DFT results

## cubic perovskite BaNbO3 (Pm-3m)
DFT (LDA) results
theoretical energy gap: 0.00 eV

## B4NAs2Bi (I-4)
hybrid DFT (HSE06) results
theoretical energy gap: 1.16 eV

## BeAg2SiS4 (I-4), at the lattice parameters of BeAg2GeS4
hybrid DFT (HSE06) results
theoretical lowest direct bandgap: 3.412 eV

## Ga2AlPAs2 (P3m1)
hybrid DFT (HSE06) results
theoretical lowest direct bandgap: 1.990 eV